Calculated properties

Compound & Space group & Theory & Remark & Result \\
\hline
MnO15P5 & P2_1/m & r2SCAN+U+rVV10 & - & m*_DOS (electrons) 22 m_0; effective density of states in the conduction band at 300 K 2.6e+21 per cm³; energy of the next same-spin conduction band above the lowest conduction band 0.00 eV; separation between Ec↑ and Ec↓ 0.41 eV; mh 27 m_0; hole effective mass parallel to the layers 25 m_0 \\
La8RuAu2 & C2/m & r²SCAN & metallic, and in good metals electrons carry most of the heat & K/μ 3.11; longitudinal sound velocity 2.41 km/s; transverse sound velocity 1.14 km/s; mean sound velocity vm 1.29 km/s; Debye temperature θD 122 K; minimal lattice thermal conductivity (k_min) 0.26 W m⁻¹ K⁻¹ \\